Simulation summary

| formula | space group | functional | remark | result |
|---|---|---|---|---|
| Na5TbMo4O16 | I41/a | r²SCAN | may include the filling of a band | deinsertion voltage for the most easily removed sodium atom 4.96 V; binding energy of the most weakly bound Na atom 4.96 eV |
| Na6UMo4O18 | P-1 | r²SCAN | - | deinsertion voltage for the most easily removed sodium atom 5.18 V; volume occupied by the most loosely bound sodium atom 24.7 Å³; binding energy of the most weakly bound Na atom 5.18 eV; M_tot(cell with one Na atom removed) − M_tot(pristine cell) 1 μ_B |